Crystal	Case	Method	Remark	Reaction threshold energy from thermochemistry at 0 K [eV]
e + AsOBr3 → O + AsBr3+ + 2e (dissociative ionization, gas phase)	-	ωB97M-V//ωB97X-D3(BJ)	not checked against measurements	12.67
the gas-phase ion-pair formation e⁻ + SiH3(OEt) → SiH3⁻ + OEt⁺ (rearranged) + e⁻	-	r2SCAN-D4//ωB97X-D3(BJ)	not checked against measurements	9.50
gas-phase dissociative ionization e⁻ + ZrCl3(OMe) → ZrCl3⁺ + OCH3 + 2 e⁻	-	CCSD(T)//ωB97X-D3(BJ)	not checked against measurements	13.00
the gas-phase dissociative electron attachment e⁻ + Me2C=CH2 → CH3CCH2⁻ + CH3	parent molecule: isobutene	PBE0-D3(BJ)//ωB97X-D3(BJ)	not checked against measurements	3.64
ionizing electron–As(SH)3 collision in the gas phase that yields the As(SH)2 cation, a neutral SH fragment and 2 free electrons	-	ωB97M-V//ωB97X-D3(BJ)	not checked against measurements	9.85
electron-attachment-induced fragmentation of vapor-phase H2S into SH⁻ and neutral H	-	r2SCAN-D4//ωB97X-D3(BJ)	not checked against measurements	1.56
the gas-phase dissociative electron attachment e⁻ + Co(CO)2(NO)(NH3) → Co(CO)2(NO)⁻ + NH3	-	ωB97M-V//ωB97X-D3(BJ)	not checked against measurements; spin-contaminated	-0.64
reaction Si(O)H(OH)(g) + e⁻ → SiO(OH)⁺(g) + H⁻(g) + e⁻	-	ωB97M-V//ωB97X-D3(BJ)	not checked against measurements	12.08
formation of the C2H4⁺/Mo(CO)⁻ ion pair in electron collisions with free Mo(C2H4)(CO) molecules	-	PBE0-D3(BJ)//ωB97X-D3(BJ)	not checked against measurements; a ground state's spin is unsure	11.13
reaction TaO2F(g) + e⁻ → TaO2⁺(g) + F⁻(g) + e⁻	-	CCSD(T)//ωB97X-D3(BJ)	not checked against measurements	11.16
e + SiOF(OH) → F + SiO(OH)+ + 2e (dissociative ionization, gas phase)	-	CCSD(T)//ωB97X-D3(BJ)	not checked against measurements	15.44
the gas-phase ion-pair formation e⁻ + C3H8 → iPr⁺ + H⁻ + e⁻	parent molecule: propane	CCSD(T)//ωB97X-D3(BJ)	not checked against measurements	10.85
gas-phase dissociative ionization e⁻ + ZnEt(SH) → ZnEt⁺ + SH + 2 e⁻	-	B2GP-PLYP-D3(BJ)//ωB97X-D3(BJ)	not checked against measurements	10.53
ionizing electron–BCl2(PH3) collision in the gas phase that yields the BCl2 cation, a neutral PH3 fragment and 2 free electrons	-	ωB97M-V//ωB97X-D3(BJ)	not checked against measurements	8.04
gas-phase dissociative electron attachment e⁻ + iPr → CH3CH⁻ + CH3	parent molecule: isopropyl radical	r2SCAN-D4//ωB97X-D3(BJ)	not checked against measurements	3.72
reaction IrO(OH)2(g) + e⁻ → Ir(OH)2⁺(g) + O⁻(g) + e⁻	-	CCSD(T)//ωB97X-D3(BJ)	not checked against measurements; includes a large, rough spin-orbit shift	11.87
electron-attachment-induced fragmentation of vapor-phase MoSCl into MoS⁻ and neutral Cl	-	PBE0-D3(BJ)//ωB97X-D3(BJ)	not checked against measurements	2.83
gas-phase dissociative electron attachment e⁻ + AlMe(NiPr2) → Al(NiPr2) + CH3⁻	-	ωB97M-V//ωB97X-D3(BJ)	not checked against measurements	1.46
gas-phase dissociative electron attachment e⁻ + GaMe2Cl → GaMeCl⁻ + CH3	-	CCSD(T)//ωB97X-D3(BJ)	not checked against measurements	1.31
gas-phase dissociative electron attachment e⁻ + MgH(OMe) → Mg(OMe) + H⁻	-	r2SCAN-D4//ωB97X-D3(BJ)	not checked against measurements	2.15
gas-phase ion-pair formation e⁻ + AcOMe → CH3CO⁺ + OCH3⁻ + e⁻	parent molecule: methyl acetate	PBE0-D3(BJ)//ωB97X-D3(BJ)	not checked against measurements	9.78
gas-phase dissociative ionization e⁻ + SiMe → Si + CH3⁺ + 2 e⁻	-	CCSD(T)//ωB97X-D3(BJ)	not checked against measurements	12.74
gas-phase dissociative ionization e⁻ + InF3(py) → InF3 + pyridine⁺ + 2 e⁻	py: pyridine	ωB97M-V//ωB97X-D3(BJ)	not checked against measurements	10.71
electron-attachment-induced fragmentation of vapor-phase NbCl3 into NbCl2⁻ and neutral Cl	-	r2SCAN-D4//ωB97X-D3(BJ)	not checked against measurements; a ground state's spin is unsure	3.46
gas-phase ion-pair formation e⁻ + ZrCl2(NMe2)2 → ZrCl2(NMe2)⁺ + NMe2⁻ + e⁻	-	ωB97M-V//ωB97X-D3(BJ)	not checked against measurements	10.13
electron-attachment-induced fragmentation of vapor-phase TiH2F into TiH2⁻ and neutral F	-	CCSD(T)//ωB97X-D3(BJ)	not checked against measurements; a ground state's spin is unsure	5.90
the gas-phase dissociative electron attachment e⁻ + CHF2OCH3 → CHF2⁻ + OCH3	parent molecule: difluoromethyl methyl ether	r2SCAN-D4//ωB97X-D3(BJ)	not checked against measurements	3.48
the gas-phase ion-pair formation e⁻ + GeHBr3 → GeBr3⁺ + H⁻ + e⁻	-	ωB97M-V//ωB97X-D3(BJ)	not checked against measurements	10.49
gas-phase electron-impact dissociative ionization CF3Cl + e⁻ → F⁺ + CF2Cl + 2e⁻	-	PBE0-D3(BJ)//ωB97X-D3(BJ)	-	22.52
the gas-phase dissociative ionization e⁻ + GeMe2(OMe) → GeMe2⁺ + OCH3 + 2 e⁻	-	ωB97M-V//ωB97X-D3(BJ)	not checked against measurements	10.40
gas-phase ion-pair formation e⁻ + SiH2(OEt) → SiH2⁻ + OEt⁺ (rearranged) + e⁻	-	r2SCAN-D4//ωB97X-D3(BJ)	not checked against measurements	8.88
reaction TiHF3(g) + e⁻ → TiHF2⁺(g) + F⁻(g) + e⁻	-	r2SCAN-D4//ωB97X-D3(BJ)	not checked against measurements	11.65